{"formula": "a-InGaZnO4 at a low density of 5.24 g/cm³", "case": "O atom (neighbours Ga at 1.82 Å (which has 4 O), Zn at 1.98 Å (5 O), In at 2.08 Å (5 O)), pristine structure from quench run 7", "xc": "DFT (r2SCAN)", "remark": "not checked against measurements; a learned potential made the glass", "initial-state contribution to the O 1s binding energy shift from the average over O atoms in the defect-free film [eV]": -0.29}
{"formula": "amorphous In-Zn oxide (In:Zn = 1:1)", "case": "O atom (bonded to 2 In and 2 Zn; 3.41 Å from the defect) at an O vacancy holding one H (charge +1; as H on metal; the missing O was bonded to 1 In and 3 Zn; nearest metals Zn at 1.9 Å, In at 1.9 Å, Zn at 2.1 Å, Zn at 2.6 Å and Zn at 3.3 Å)", "xc": "DFT (r2SCAN)", "remark": "not checked against measurements; a learned potential made the glass; without the cell's charged background, about 0.2 eV higher per unit of positive charge; with the core hole its sign may differ", "initial-state contribution to the O 1s binding energy shift from the average over O atoms in the defect-free film [eV]": -0.23, "initial-state contribution to the O 1s binding energy shift, referenced to the same atom with no defect present [eV]": 0.05}
{"formula": "amorphous In-Ga oxide (In:Ga = 3:1)", "case": "O atom (bonded to 3 In and 1 Ga; 3.87 Å from the defect) at interstitial H (charge -1; as a hydroxyl; nearest metals In at 2.5 Å, In at 2.7 Å, In at 2.7 Å, In at 2.7 Å and In at 2.8 Å)", "xc": "DFT (r2SCAN)", "remark": "not checked against measurements; a learned potential made the glass; it may ionize in a larger cell; metals trap two of the electrons, and in HSE06 such forms are almost never as stable as charge +1; without the cell's charged background, about 0.2 eV higher per unit of positive charge; with the core hole its sign may differ", "initial-state contribution to the O 1s binding energy shift from the average over O atoms in the defect-free film [eV]": -0.48, "initial-state contribution to the O 1s binding energy shift, referenced to the same atom with no defect present [eV]": -0.05}